Calculated properties

At the B2GP-PLYP-D3(BJ)//ωB97X-D3(BJ) level, the gas-phase dissociation Ga(Me-amd) → Ga + Me-amd (Me-amd: N,N'-dimethylacetamidinato) (remark: not checked against measurements) shows a bond dissociation energy at 0 K of 3.83 eV.

According to RPBE, Sb on the Si site at the (112)[1-10] symmetric tilt grain boundary in C11b MoSi2 (areal solute density 1/0.82 nm⁻²) (remark: not checked against measurements; the solute relaxes over 1 Å off that site) has a ΔE_seg for the lowest-energy segregation site, bulk MoSi2 substitutional reference (negative = attractive) of -0.94 eV.

At the r2SCAN level, C interstitial at the Σ5 (310)[001] symmetric tilt grain boundary in CsCl-type RuAl (energetically preferred site, 0.84 nm² of boundary area per solute atom) shows a shortest C-Ru distance from the solute of 1.96 Å, a shortest C-Al distance from the solute of 2.44 Å, a net Bader charge of the C solute of -0.85 e and a Voronoi polyhedral volume of the C solute atom of 10.3 Å^3.

At the ωB97M-V/SMD//B3LYP-D4 level, the fourth intermediate in the aqueous cleavage of the Si-O bond of Si(OH)F2-OSiH3 (a cluster model of SiO2) by two HF (3 further explicit waters, etchant at 1 mol/L, its parts already together, associative path; at this point: adduct) shows a Wiberg bond index of the Si–O bond to the leaving group of 0.51, a q_IAO(central Si) of 1.98 e and an IAO partial charge of the leaving oxygen atom of -0.97 e.

At the RPBE//r2SCAN+rVV10 level, the reaction SiH2Cl* → SiH2* + Cl* (further dissociation; following SiH2Cl2 → SiH2Cl* + Cl*; the grafted Si is bonded to three Ru of the surface) on bare Ru(0001) (1.01 nm² cell) (remark: not checked against measurements; a ligand had already left the adsorbed group, unlike in the equation; the starting fragment isn't quite the equation's) shows an activation barrier of 0.53 eV and a reverse barrier of 0.40 eV.

According to B2GP-PLYP-D3(BJ)//ωB97X-D3(BJ), the gas-phase dissociative electron attachment e⁻ + Ir(MeCp)(CO) → Ir(MeCp)⁻ + CO (remark: not checked against measurements; a ground state's spin is unsure) has a minimum energy thermochemically required for the reaction at 0 K of 2.04 eV.

At the PBE0-D3(BJ)/SMD//B3LYP-D4 level, the aqueous reaction with reactants CH3C(O)OOH and Si(OH)3(AsH2) and products CH3COOH and Si(OH)3(OAsH2) (1 M undissociated species in pure water, implicit solvent only) (remark: checked against only a few measurements) shows a reaction free energy at 25 °C of -378.6 kJ/mol.

At the transition-state theory on optB88-vdW//r2SCAN+rVV10 level, MoF6 adsorbed on bare W(110) (1.13 nm² cell, gas at 10 Pa) (remark: not checked against measurements) shows a log10 of the equilibrium fractional coverage by the intact molecule at 250 °C, ignoring reactions of 0.0.

At the a collision-limit estimate on CCSD(T)//PBE0-D3(BJ) level, the gas-phase reaction TeClI → TeCl + I (remark: not checked against measurements; spin-orbit coupling is treated only roughly) shows a log10 of an upper bound on the high-pressure rate constant in s⁻¹ at 200 °C of -1.6, a log10 of an upper bound on the high-pressure rate constant in s⁻¹ at 300 °C of 1.3 and a log10 of an upper bound on the high-pressure rate constant in s⁻¹ at 400 °C of 3.4.

According to CCSD(T)//ωB97X-D3(BJ), the gas-phase dissociative ionization e⁻ + Ga(Me-amd) → Ga⁺ + Me-amd + 2 e⁻ (Me-amd: N,N'-dimethylacetamidinato) (remark: not checked against measurements) has a minimum energy thermochemically required for the reaction at 0 K of 9.68 eV.

According to r2SCAN, an O atom (bonded to 1 In and 4 Zn; to 4 Zn without the defect; 3.63 Å from the defect) at interstitial H (charge +1; as a hydroxyl; nearest metals In at 2.5 Å, Zn at 2.5 Å, Zn at 2.5 Å, Zn at 2.7 Å and In at 2.8 Å) in amorphous 1:1:4 indium-gallium-zinc oxide (remark: such values missed their lab check; a learned potential made the glass; includes a lasting rearrangement of the glass) has a C_Q (e²qQ/h) of ¹⁷O of 2.00 MHz and a quadrupolar asymmetry of 0.50.

According to CCSD(T)//ωB97X-D3(BJ), the gas-phase dissociative ionization e⁻ + SnHMe3 → SnHMe2⁺ + CH3 + 2 e⁻ (remark: not checked against measurements) has a minimum energy thermochemically required for the reaction at 0 K of 9.70 eV.

According to HISS, N on O's site in amorphous In-Ga-Zn oxide (In:Ga:Zn = 1:3:2) (at an O site originally bonded to Ga at 1.84 Å, Ga at 1.85 Å, Zn at 1.99 Å) (remark: a learned potential made the glass; not checked against measurements, and a related check on crystals missed; one site in one model) has a (+/-) level's depth below the conduction band minimum of 1.42 eV and a (+/-) level relative to the valence band maximum of 2.34 eV.

According to r2SCAN with semicore states, an In atom (bonded to 5 O at 2.04 to 2.19 Å) in amorphous In-Ga-Zn oxide (In:Ga:Zn = 2:2:1) (defect-free, quenched sample 7) (remark: such values missed their lab check, which had only other elements; a learned potential made the glass; the sign means little, as η is near 1) has a quadrupole coupling constant C_Q of ¹¹⁵In of 323 MHz.

According to DD-PBE0 on HSE06 geometries, a B-on-Si substitution in Si2N2O (space group #36) (charge 0, spin 1/2, about C1 symmetry, nucleus: O with 1 B at 1.45 Å and 1 Si at 1.62 Å, 2.45 Å from the atom with the most spin) has a ¹⁷O hyperfine coupling (Axx + Ayy + Azz)/3 of -19.7 MHz, an A_dip(¹⁷O) (A∥ = A_iso + 2A_dip) of -6.61 MHz, a ¹⁷O quadrupole coupling constant of -6.60 MHz and a Voronoi spin population of the atom of 0.036 electrons.

According to LDA, P42/nmc tetragonal ZrO2 containing 6.25% yttrium and 6.25% tantalum on the metal sites (stress-free, Zr28Y2Ta2O64 SQS supercell, one configuration) (remark: the same calculation in r2SCAN+rVV10 missed its lab check) has a mean static relative permittivity at constant strain of 44.5, a smallest principal component of the clamped static dielectric tensor of 25.4, a second-largest principal static permittivity at constant strain of 47.8 and a highest principal component of the static clamped-strain permittivity of 60.4.

According to ωB97M(2) with measured sublimation enthalpies and rev-vdW-DF2's formation energy of the solid, the reaction Ti(CH3CH(CH3)O)4(g) + Si2Cl6(g) + H2(g) → TiSi2(s) + 4 CH3C(CH3)O(g) + 6 HCl(g) (remark: the same calculation in ωB97M-V missed its lab check) has a reaction enthalpy at 298 K of 8.94 eV.

According to ωB97M-V//ωB97X-D3(BJ), gaseous FeCl (name: iron monochloride) has a Fe 4s component of the MO hosting the attached electron after geometry relaxation of the anion of 70 %, a Fe 3d component of the MO hosting the attached electron after geometry relaxation of the anion of 23 %, a contribution from outside the free atoms' occupied shells to the extra electron's orbital in the optimised anion of 5 % and an RMS radius of the excess-electron orbital in the relaxed anion of 1.9 Å.

According to r2SCAN+rVV10, Fe-substituted polar orthorhombic HfO2 with Fe on 6.25% of cation sites and 1.56% of the O sites vacant to compensate it (stress-free, Hf30Fe2O63 SQS supercell, one configuration) has a density (ρ) of 10.178 g/cc and an effective IR-active phonon frequency of 301 cm-1.

According to PBEsol, the Al-ended (100) surface of NiAl (space group #221) (reconstruction not included) (remark: not checked against measurements) has a surface energy γ (chemical potentials midway between the pure elements' limits) of 2.18 J m⁻².

According to r2SCAN, a substitutional Au dopant neighboring a substitutional C dopant in c-Si (charge +1, Cs but nearly C3v symmetry, atom: the defect's C, with 3 Si and 1 Au as neighbours) has an on-site IFC along the stiffest principal axis (rest of the lattice fixed) of 15.7 eV/Å², a self-force constant along the middle principal axis with the rest of the lattice frozen of 14.1 eV/Å² and an on-site IFC (softest axis, other atoms fixed) of 10.6 eV/Å².

At the r2SCAN+rVV10 level, monoclinic (P21/c) HfO2 with Al on 12.5% of the cation sites and compensating vacancies on 3.12% of the O sites, with the dopants filling adjacent cation planes in turn, normal to the polar phase's b axis (stress-free, Hf28Al4O62 cell) (remark: not checked against measurements) shows a computed bandgap (counting any defect levels) of 4.64 eV.

At the B3LYP-D4/C-PCM level, the transition state in the aqueous cleavage of the Sn-O bond of Sn(OH)3-OSn(OH)2CH3 (a cluster model of a tin-oxo resist) by OH⁻ (3 further explicit waters, etchant at 1 mol/L, hydrolysis; at this point: Sn-O breaks) shows a length of the Sn–O bond to the leaving group of 3.110 Å and an imaginary frequency magnitude of 78 cm-1.

At the transition-state theory on rev-vdW-DF2//r2SCAN+rVV10 level, HfI4 adsorbed on a full inhibitor layer of bis(dimethylamino)dimethylsilane (bound by SiMe2(NMe2)2 + H* → SiC4H12N* + C2H7N; 2.1 per nm²), less one molecule per cell, on a-SiO2 with a surface OH coverage of 4.1 per nm² (1.45 nm² surface unit cell) (remark: not checked against measurements; one patch of a glass that a learned potential made; the reference layer relaxed to a lower form; the slab has a lower form; with estimated vibrations) shows an activation energy for molecular desorption from the Arrhenius equation at 250 °C of 0.56 eV, a log10 of the first-order rate constant for molecular desorption in s⁻¹ at 150 °C of 11.7 and a log10 of the first-order rate constant for molecular desorption in s⁻¹ at 250 °C of 13.0.